First-principles data

* monoclinic HfO2 (P21/c), C on O's site next to Si on Hf's site, charge -1, spin 1/2, on the O site with 4 Hf at a mean 2.20 Å, about C1 symmetry, nucleus: Hf with 6 O at 2.03 to 2.26 Å and 1 C at 2.38 Å, 2.38 Å from the atom with the most spin: HSE (remark: this charge is never the stable one; the isotropic part lacks core polarization) principal ¹⁷⁷Hf hyperfine value (smallest in size) 75.2 MHz, principal ¹⁷⁷Hf hyperfine value (middle in size) 76.4 MHz, principal ¹⁷⁷Hf hyperfine value (largest in size) 106 MHz